Task: estimate the SevenNet-l3i5 (machine-learned potential) result for Ir4Ru (R-3m).
Answer: bulk modulus 351 GPa

Q: What does DFT (PBEsol) give for CuTi2Ge (P4/mmm) (+1% biaxial strain in the (001) plane, other dimensions held)?
A: The density of states within about 0.2 eV of the Fermi level is 1.015 states/eV per atom, the mean Fermi velocity is 2.586 10⁵ m/s, the energy relative to the unstrained cell is 2.607 meV/atom and the mean in-plane stress, positive in tension is 2.755 GPa.

Q: What does DFT (PBEsol) give for SnLa2Se4 (C2/m) (remark: doubtful)?
A: The mean electronic relative permittivity is 9.501 and the long-wavelength refractive index (mean over directions) is 3.082.

Q: What does DFT (PBEsol) give for CMn2 (P-3m1) (on the lattice of CV2) (remark: without LO-TO splitting)?
A: The highest zone-center phonon is 565 cm-1.

Q: What does AM05 give for Ag4Pd2Ba (I4/mmm) (remark: doubtful: it includes the strain energy of another functional's geometry)?
A: The formation energy is -0.15 eV/atom.

Task: estimate the WC result for chalcopyrite zinc germanium dinitride.
Answer: hole mass (harmonic mean over directions) 0.402 m_e

Q: What does DFT (PBEsol) give for BiSbF6 (Amm2)?
A: The electron effective mass is 0.95 m_e.

Task: estimate the r2SCAN meta-GGA result for Ga5PAsSb3 (R3m) (+0.8% biaxial strain in the (10-10) plane).
Answer: volume 26.1 Å³/atom

Task: estimate the r²SCAN0 result for BaCaCdSe3 (Cmcm).
Answer: calculated band gap 3.73 eV

Q: What does HSE06 hybrid DFT give for CuNiNb (I4mm)?
A: The calculated band gap is 0.00 eV.

Task: estimate the DFT (PBEsol) result for ZnCdMgO3 (P6_3mc) (remark: without LO-TO splitting).
Answer: highest zone-center phonon 600 cm-1

Task: estimate the HSE06 hybrid DFT result for Nb2InScS8 (P2).
Answer: highest zone-centre vibration of the computed cell 415.1 cm⁻¹

Task: estimate the HSE06 hybrid DFT result for NbCoNiAl (F-43m) (-1% uniaxial strain along [111]).
Answer: calculated band gap 0.00 eV

Q: What does r2SCAN meta-GGA give for Cu4NiZr (F-43m) (on the lattice of ZrAuCu4) (remark: doubtful: two programs disagree under PBEsol)?
A: The Drude plasma energy (mean over directions) is 2.369 eV and the resistivity times mean free path, ρλ (mean over directions) is 33.60 10⁻¹⁶ Ω m².

Task: estimate the HISS result for In3GaN3Sb (R3m).
Answer: volume 17.8 Å³/atom

Task: estimate the r2SCAN meta-GGA result for Ti2Sr2Ba2Se7S (P1).
Answer: calculated band gap 2.10 eV

Task: estimate the r²SCAN-L result for YLaAg (Cmcm) (remark: doubtful: it includes the strain energy of another functional's geometry).
Answer: formation energy -0.15 eV/atom

Task: estimate the optPBE-vdW result for Sn11C (P3m1).
Answer: density of states within about 0.4 eV of the Fermi level 0.252 states/eV per atom

Q: What does r²SCAN+D3(BJ) give for Zr4Te3Se (I4mm)?
A: The density of states within about 0.4 eV of the Fermi level is 0.529 states/eV per atom, the highest zone-centre vibration of the computed cell is 212.4 cm⁻¹ and the energy of mixing from ZrTe and ZrSe in the P4/nmm structure is 17.02 meV/atom.

Q: What does PET-OMat-S (machine-learned potential) give for A-lanthanum sesquioxide (+2.4% biaxial strain in the (10-10) plane, other dimensions held)?
A: The energy relative to the unstrained cell is 13.30 meV/atom and the mean in-plane stress, positive in tension is 5.082 GPa.

Task: estimate the DFT-LDA result for Ti4SnGeAs2Te4 (I-42m).
Answer: density of states within about 0.4 eV of the Fermi level 0.536 states/eV per atom and highest zone-centre vibration of the computed cell 273.7 cm⁻¹

Task: estimate the PET-OMat-S (machine-learned potential) result for Co2YCaGe2 (P-3m1) (remark: doubtful: it relaxed to a cell whose proportions differ from the given one's by over 8%).
Answer: volume 19.3 Å³/atom

Q: What does PBEsol+D3(BJ) give for Mg3CdTe4 (Pmm2)?
A: The volume is 32.3 Å³/atom.

Task: estimate the DFT (PBEsol) result for ZnHg2STe2 (Cm).
Answer: formation energy -0.27 eV/atom

Q: What does RS-DDH give for SrBaO4 (Cmmm) (+1% biaxial strain in the (100) plane)?
A: The calculated smallest direct gap is 5.514 eV.

Q: What does HSE06 hybrid DFT give for Ti6Si2C (P4/mmm)?
A: The formation energy is -0.59 eV/atom.

Task: estimate the DFT (PBEsol) result for RuNiPd8V2 (C2/m) (+1.6% uniaxial strain along [010]).
Answer: calculated band gap 0.00 eV

Q: What does PBEsol+DMFT give for MnNbVO6 (P1)?
A: The largest lasting moment of a d shell in the paramagnet is 4.741 μB and the largest instantaneous moment of a d shell is 4.769 μB.

Q: What does BEEF-vdW give for RuAg (Pmma)?
A: The density of states within about 0.2 eV of the Fermi level is 1.047 states/eV per atom and the mean Fermi velocity is 2.941 10⁵ m/s.

Task: estimate the OFR2 result for PtZr4Ge (I422).
Answer: density of states within about 0.2 eV of the Fermi level 1.078 states/eV per atom

Q: What does HSE06 hybrid DFT give for AlGaSrTeSe3 (Aem2) (on the lattice of SrInAlTeSe3)?
A: The calculated band gap is 2.02 eV.

Q: What does DFT (PBEsol) give for RhTa3 (Pm-3n)?
A: The resistivity at 300 K is 26.0 μΩ cm.